DFT (PBEsol) run on TiLi₂O₃(010) surface [C2/c], 4.3 Å slab finished: VBM depth below vacuum = 6.09 eV
HSE06 hybrid DFT run on CuLaOSe(100) surface [P4/nmm], 4.0 Å slab finished: VBM depth below vacuum = 4.56 eV
DFT (PBEsol) run on MgO [Fm-3m], (110) surface, 9.0 Å film finished: VBM depth below vacuum = 4.77 eV; vs experiment: MgO (Fm-3m): ionisation energy 6.7 eV (MIES)
HSE06@PBE run on Bi₂BrICl₄, nanosheet (remark: doubtful) finished: VBM depth below vacuum = 7.81 eV
HSE06 hybrid DFT run on P₂Te₃(010) surface [Pnma], 3.8 Å slab finished: VBM depth below vacuum = 5.51 eV
DFT (PBEsol) run on YLaO₃(112̄0) surface [P3m1], 5.7 Å slab finished: VBM depth below vacuum = 3.89 eV
PBE+D3(BJ) run on PtS₂ [P3̄m1], nanosheet, 1 layer thick finished: VBM depth below vacuum = 6.36 eV
PBE+D3(BJ) run on Mg2BrCl3 [C2/m], sheet, 2 layers finished: VBM depth below vacuum = 7.84 eV
DFT (PBEsol) run on rhombohedral Bi(0001) surface [R3̄m], 3.9 Å slab finished: VBM depth below vacuum = 4.71 eV
rev-vdW-DF2 run on BAs [P3m1], nanosheet, 2-layer (remark: doubtful) finished: VBM depth below vacuum = 5.03 eV
DFT-LDA run on BN [P6̄m2], nanosheet, 3-layer finished: VBM depth below vacuum = 6.12 eV
RPBE+D3 run on hexagonal Li3Sb [P63/mmc], (0001) surface, 8.3 Å film finished: VBM depth below vacuum = 2.95 eV; vs experiment: Li3Sb (α, Na3As type, P63/mmc): ionisation energy 3.9 eV (photoemissive threshold)
DFT-LDA run on ordered Zr₀.₅Ti₀.₅O₂(001) surface [P2/c], 10.3 Å slab finished: VBM depth below vacuum = 6.49 eV
PBE+D3(BJ) run on wurtzite GaP(101̄0) surface [P6₃mc], 6.6 Å slab finished: VBM depth below vacuum = 5.26 eV; vs experiment: GaP (F-43m): ionisation energy 6.01 eV
DFT (PBE) run on arsenopyrite FeAsS(010) surface, 11.2 Å slab (remark: doubtful) finished: VBM depth below vacuum = 4.78 eV
SCAN run on TiO₂(101̄1) surface [P3₁21], 7.8 Å slab finished: VBM depth below vacuum = 8.26 eV; vs experiment: TiO2 (anatase, I41/amd): ionisation energy 7.3 eV (valence band maximum relative to vacuum)
DFT (PBEsol) run on ordered Mg₀.₆Zn₀.₄O(001) surface [Immm], 7.5 Å slab finished: VBM depth below vacuum = 4.11 eV
r2SCAN meta-GGA run on Al₂Ga₂P₃As(010) surface [Cm], 3.9 Å slab finished: VBM depth below vacuum = 5.97 eV
r2SCAN+D4 run on AlOF [Pmmn], nanosheet, 3-layer finished: VBM depth below vacuum = 8.39 eV
DFT (PBEsol) run on ZrOSe [P4/nmm], (100) surface, 7.3 Å film finished: VBM depth below vacuum = 5.06 eV
HSE06@PBE run on PtRbCsCl₆(110) surface [F4̄3m], 14.7 Å slab finished: VBM depth below vacuum = 7.91 eV
DFT-LDA run on CdHg2Te3 [P3m1], (11-20) surface, 9.2 Å film finished: VBM depth below vacuum = 5.32 eV
PBE+D3(BJ) run on ordered Sb₂S₁.₅Se₁.₅ [Pmc2₁], nanosheet, 1 layer thick (remark: doubtful) finished: VBM depth below vacuum = 5.46 eV
DFT (PBE) run on AlGa₃As₂Sb₂(112̄0) surface [P3m1], 8.4 Å slab finished: VBM depth below vacuum = 4.97 eV
r2SCAN meta-GGA run on ordered Hf₀.₅Zr₀.₅S₂ [C2/m], nanosheet, 2-layer finished: VBM depth below vacuum = 6.73 eV
RPBE run on Ruddlesden-Popper SnBa₂O₄(001) surface, 6.6 Å slab finished: VBM depth below vacuum = 2.90 eV
DFT-LDA run on BiSbSe₂I₂ [Pmc2₁], nanosheet, 1 layer thick finished: VBM depth below vacuum = 5.94 eV
DFT (PBEsol) run on GaTe, sheet finished: VBM depth below vacuum = 5.34 eV
PBE+D3(BJ) run on Bi₂Sb₄Se₆Te₃, nanosheet finished: VBM depth below vacuum = 5.48 eV
DFT-LDA run on TiTe₂ [R3m], nanosheet, 2-layer (remark: doubtful) finished: VBM depth below vacuum = 5.50 eV
DFT-LDA run on GeBiSbTe₄ [R3m], nanosheet, 1 layer thick (remark: doubtful) finished: VBM depth below vacuum = 4.72 eV
DFT (PBE) run on MgZnSSe [P3m1], (11-20) surface, 4.1 Å film finished: VBM depth below vacuum = 6.33 eV